Crystal  Case  Method  Remark  Fermi-referenced Ru 3d5/2 XPS binding energy calibrated to a single measured peak [eV]  Binding energy offset of the ruthenium 3d5/2 photoemission peak from the substrate's own peak [eV]
Ru(0001) with one hcp-bound O atom per four top-layer Ru atoms (2×2 periodicity)  surface Ru atom (bonded to 9 Ru, and to C of the adsorbate; 1.2 Å below the adsorbate-free surface's top heavy atom; one of 2 alike) beside intact adsorbed MgCp2, coverage 0.99 per nm²  RPBE ΔSCF on r2SCAN+rVV10 geometries  its lab check passed, but had no case like this; partly dissociated, with a bond stretched by over 18%  279.63  -0.36